DFT results

1. K2Zn3SiAs4 (C222, No. 21): HSE06 least vertical distance from the electrons' band to the next, near its edge, in HSE06, up to 5 eV 0.95 eV
2. AgZn3GaS5 (P1, No. 1): HSE06 least vertical distance from the electrons' band to the next, near its edge, in HSE06, up to 5 eV 0.97 eV
3. stannite Ag2CdGeSe4 (I-42m, No. 121): HSE06 least vertical distance from the electrons' band to the next, near its edge, in HSE06, up to 5 eV 2.13 eV
4. Si2Se (Cmcm): HSE06 least vertical distance from the electrons' band to the next, near its edge, in HSE06, up to 5 eV 0.67 eV
5. Os2Ge3 (P-4c2, No. 116): HSE06 least vertical distance from the electrons' band to the next, near its edge, in HSE06, up to 5 eV 0.13 eV
6. Cu2BeSiS4 (I-42m, No. 121): HSE06 least vertical distance from the electrons' band to the next, near its edge, in HSE06, up to 5 eV 0.05 eV
7. FeSi-type RuSi (P213, No. 198): HSE06 least vertical distance from the electrons' band to the next, near its edge, in HSE06, up to 5 eV 0.05 eV
8. In2GeS (I-42d, No. 122): HSE06 least vertical distance from the electrons' band to the next, near its edge, in HSE06, up to 5 eV 1.66 eV